First-principles data

A neutral O vacancy (site 8 of 8) in Hf2ZrTiO8 in Pmm2 (24-atom cell, from the pure elements) was studied in PBE, where its formation enthalpy equals 6.36 eV.
Ta2W2C3N in Fmm2 was studied in rSCAN, where its calculated energy gap equals 0.00 eV.